crystal	symmetry	case	functional	DOS within ~0.4 eV of EF [states/eV per atom]
TaMoC2	P-6m2	Nb substituting for Ta, 25% Nb	r2SCAN	0.481
Ta3NbC4	Cmmm	Pb substituting for Ta (site 2 of 2), 1 in 12	r2SCAN+SOC	0.320
NbW2MoS8	Pmm2, orthorhombic	-	rev-vdW-DF2	0.229
BaGe5	Imma, orthorhombic	-	WC	0.272
ordered SnS1.5Te0.5	Pmc21, orthorhombic	-	PBE+D3(BJ)	0.183
HfNb3N4	Imm2, orthorhombic	-	PBEsol	0.311
SnCuPF	P4/mmm, tetragonal	neutral Sn antisite on the Cu site (Sn_{Cu}), 32-atom cell	r2SCAN	0.200
tetragonal LaC2	-	C-site B (B_{C}), 1 in 16	rVV10	0.333